First-principles data

According to r2SCAN meta-GGA, BaLaCoS4 (barium lanthanum cobalt sulfide) in #107 has a volume of 22.8 Å³ per atom.

At the HSE06 hybrid DFT level, YScPdZn intermetallic in #38 shows a density of states within about 0.2 eV of the Fermi level of 0.707 states/eV per atom and a mean Fermi velocity of 3.688 10⁵ m/s.

At the PET-OMAD-S (machine-learned potential) level, scandium sesquiselenide in #15 shows a volume of 23.2 Å³ per atom.

At the r2SCAN meta-GGA level, PbSiP2 in #122 shows a density of 5.441 g/cm³, a mean distance to the nearest neighbour of 2.428 Å, a lattice constant a of 6.693 Å, a lattice constant c of 8.099 Å and a mean distance from the Pb site to its 4 nearest neighbours of 2.976 Å.

According to AK13, NaCaLuH6 in P-6 (-1.5% biaxial strain in the (0001) plane, other dimensions held) has a mean electronic relative permittivity of 3.404, a long-wavelength refractive index (mean over directions) of 1.845 and a birefringence (extraordinary less ordinary index) of 0.069.

According to SevenNet-0 (machine-learned potential), Cd2AsI in #122 (under 3 GPa) has a lowest optical phonon at the zone centre (negative if imaginary) of 20.40 cm⁻¹.

According to DFT (PBEsol), silver antimony disulfide in #62 has a lowest optical phonon at the zone centre (negative if imaginary) of 16.39 cm⁻¹.

According to r²SCAN+D3(BJ)+SOC, Ba5SrS2Se4 in #12 has an energy of formation of -2.43 eV per atom.

According to r²SCAN+rVV10, Sn3PbCl4I4 in P1 has a density of 4.806 g/cm³, a mean distance to the nearest neighbour of 2.811 Å, a lattice constant a of 6.309 Å, a lattice constant b of 8.813 Å, a lattice constant c of 9.299 Å and a mean distance from Pb to its 7 nearest neighbours of 3.194 Å.

At the HSE06 hybrid DFT level, Mg2NiN2 (magnesium nickel nitride) in #12 ((001) biaxial strain, ε = +1.5%) (remark: doubtful) shows a computed band gap of 0.95 eV.

At the PET-MAD-S 1.6 (machine-learned potential) level, Ca6ZrSe8 in Fm-3m (-1.5% biaxial strain in the (001) plane) shows a volume of 26.7 Å³ per atom.

According to BLYP, SrRhO6I in #149 has an energy of formation of -1.09 eV per atom.